## Au8Ga in Immm, neutral Ga-site vacancy (V(Ga)), at the Ga-rich extreme
DFT (r2SCAN) results
formation energy E_f: 0.43 eV

## Na2CdSiO4 in I-42m, neutral O-site vacancy (V(O)), at the O-rich extreme
DFT (r2SCAN) results
formation energy E_f: 5.11 eV

## Cu2InBS4 in I-4, neutral S-site vacancy (V(S)), at the S-rich extreme
DFT (r2SCAN) results
formation energy E_f: 2.26 eV

## Sm2FeIr3 in R-3m, neutral Fe-site vacancy (V(Fe)), at the Fe-rich extreme
DFT (r2SCAN) results
formation energy E_f: 1.88 eV

## Zn2V2O7 in P-1, neutral O vacancy, O-rich
DFT (r2SCAN) results
formation energy E_f: 3.55 eV

## Sc4Ga2O in I4/mmm, neutral Ga-site vacancy (V(Ga)), at the Ga-rich extreme
DFT (r2SCAN) results
formation energy E_f: 2.90 eV

## antiperovskite Sc3InN in Pm-3m, neutral N-site vacancy (V(N)), at the N-rich extreme
DFT (r2SCAN) results
formation energy E_f: 5.30 eV

## Ti3SnO8 in P2, neutral Ti-site vacancy (V(Ti)), at the Ti-rich extreme
DFT (r2SCAN) results
formation energy E_f: 13.95 eV

## Ag2MgSiSe3S in Cm, neutral S vacancy, S-rich
DFT (r2SCAN) results
formation energy E_f: 2.52 eV

## SrLaTa2O3N3 in Pc, neutral N-site vacancy (V(N)), at the N-rich extreme
DFT (r2SCAN) results
formation energy E_f: 3.50 eV

## olivine-type LiScGeO4, neutral O-site vacancy (V(O)), at the O-rich extreme
DFT (r2SCAN) results
formation energy E_f: 3.79 eV

## xenotime-type dysprosium orthoarsenate, neutral O-site vacancy (V(O)), at the O-rich extreme
DFT (r2SCAN) results
formation energy E_f: 3.10 eV

## Hf5N4 in R-3m, neutral N-site vacancy (V(N)), at the N-rich extreme
DFT (r2SCAN) results
formation energy E_f: 3.42 eV

## CaAg in Cmcm, neutral Ca vacancy, Ca-rich
DFT (r2SCAN) results
formation energy E_f: 2.01 eV

## Ge3Te4 in R-3m, neutral Ge-site vacancy (V(Ge)), at the Ge-rich extreme
r2SCAN+rVV10 results
formation energy E_f: 0.57 eV

## Y2Co3Al9 in Cmcm, neutral Co-site vacancy (V(Co)), at the Co-rich extreme
DFT (r2SCAN) results
formation energy E_f: 2.31 eV

## ZrTi3N4 in R-3m, neutral N-site vacancy (V(N)), at the N-rich extreme
DFT (r2SCAN) results
formation energy E_f: 3.01 eV

## Li2CuAlO4 in P2/m, neutral O-site vacancy (V(O)), at the O-rich extreme
DFT (r2SCAN) results
formation energy E_f: 2.17 eV

## MgRu2O6 in P42/mnm, neutral O vacancy, O-rich
DFT (r2SCAN) results
formation energy E_f: 2.96 eV

## TiMnIr2 in Fm-3m, neutral Mn-site vacancy (V(Mn)), at the Mn-rich extreme
DFT (r2SCAN) results
formation energy E_f: 2.07 eV

## BaCuScS3 in Cmcm, neutral Cu-site vacancy (V(Cu)), at the Cu-rich extreme
DFT (r2SCAN) results
formation energy E_f: 0.93 eV

## α-BIBO in C2, neutral O-site vacancy (V(O)), at the O-rich extreme
DFT (r2SCAN) results
formation energy E_f: 4.88 eV

## Sc5GeTe4 in I4/m, neutral Te vacancy, Te-rich
DFT (r2SCAN) results
formation energy E_f: 3.84 eV

## ZnGaAsS in R3m, neutral Zn vacancy, Zn-rich
DFT (r2SCAN) results
formation energy E_f: 2.82 eV

## LaBiO3 in R3c, neutral O-site vacancy (V(O)), at the O-rich extreme
DFT (r2SCAN) results
formation energy E_f: 4.30 eV

## Pb5Zr2Ti3O15 in Cm, neutral Pb vacancy, Pb-rich
DFT (r2SCAN) results
formation energy E_f: 4.16 eV

## ZnNi3B4O10 in P1, neutral O-site vacancy (V(O)), at the O-rich extreme
r2SCAN+U results
formation energy E_f: 5.63 eV

## LaPd6Sn4 in P-6m2, neutral Sn-site vacancy (V(Sn)), at the Sn-rich extreme
DFT (PBEsol) results
formation energy E_f: 2.23 eV

## Cd5Te4Se in I-4, neutral Cd-site vacancy (V(Cd)), at the Cd-rich extreme
r2SCAN+rVV10 results
formation energy E_f: 2.91 eV

## Cu2CdGeTeSe3 in Cm, neutral Cu-site vacancy (V(Cu)), at the Cu-rich extreme
r2SCAN+rVV10 results
formation energy E_f: 0.12 eV

## thortveitite-type thulium pyrosilicate, neutral O-site vacancy (V(O)), at the O-rich extreme
DFT (r2SCAN) results
formation energy E_f: 5.99 eV

## CdGa4Bi4S in R3m, neutral S-site vacancy (V(S)), at the S-rich extreme
r2SCAN+rVV10 results
formation energy E_f: 2.74 eV